Calculated properties

At the r2SCAN meta-GGA level, monoclinic MnV₄S₈ in C2/m shows a principal component of the electric field gradient at the manganese site of -2.09 ×10²¹ V/m², an EFG asymmetry parameter η at the Mn site of 0.67, a size of the Mn NMR quadrupolar coupling CQ of 16.7 MHz and a Mn NQR frequency ν_NQR (highest line) of 4.66 MHz.
According to r2SCAN meta-GGA, rhombohedral Th₄P₃S in R3̄m has an unscreened Drude plasma frequency ħω_p of 5.10 eV, a lowest plasmon excitation energy of 12.78 eV, a −ε1/ε2 at 633 nm of 0.63, a solar absorptivity of the opaque material of 43 %, a visible light transmittance of a 10 nm film of 71 % and a width of the hyperbolic region of 0.00 eV.
At the r²SCAN+rVV10 level, monoclinic TbErCl₆ in C2 shows an electron effective mass along b of 1.1 m₀, an electron effective mass along a direction 8° from [101] of 1.2 m₀ and an electron effective mass along a direction 13° from [101̄] of 2.0 m₀.
At the r2SCAN meta-GGA level, AgPdO3 in Cmmm shows a Fermi-level density of states of 0.41 per eV per atom.
According to r²SCAN+rVV10, monoclinic Ta₂NbTe₆ in C2/m has a total DOS at the Fermi energy calculated with SOC of 0.38 per eV per atom.
At the r²SCAN+rVV10 level, monoclinic CsAuTiSe₃ in C2/m shows a volume per atom of 31 Å³ per atom.
According to r²SCAN+rVV10, tetragonal La₂SnSe in I4₁/amd has an orbital-resolved DOS at EF for La 5d (eV⁻¹ per La atom) of 0.21, an orbital-resolved DOS at EF for La 4f (eV⁻¹ per La atom) of 0.045, an orbital-resolved DOS at EF for Sn 5s (eV⁻¹ per Sn atom) of 0.001, an orbital-resolved DOS at EF for Sn 5p (eV⁻¹ per Sn atom) of 0.31 and an orbital-resolved DOS at EF for Se 4p (eV⁻¹ per Se atom) of 0.030.
At the r2SCAN meta-GGA level, Ba2In2Al in C2/m shows a Fermi-level density of states of 0.44 per eV per atom.
According to r2SCAN meta-GGA, cubic TiNi₁₀B₃ in Fm3̄m has an Im ε_inter at ħω = 0.5 eV of 83, an Im ε_inter at ħω = 0.75 eV of 78, an Im ε_inter at ħω = 1 eV of 45, an Im ε_inter at ħω = 1.25 eV of 29, an Im ε_inter at ħω = 1.5 eV of 32 and an Im ε_inter at ħω = 2 eV of 26.
At the r2SCAN meta-GGA level, orthorhombic La₄Pd₃Ge in Pmm2 shows a calculated VBM–CBM gap of 0.0 eV.
At the r²SCAN+rVV10 level, tetragonal K₂BaBiH in P4/mmm shows an effective mass of holes in the a–b plane of 0.22 m₀ and a hole effective mass along [001] of 3.9 m₀.
According to r2SCAN meta-GGA, monoclinic La₃Zn₄Ga₂ in C2/m has a ΔHf of -0.5 eV per atom.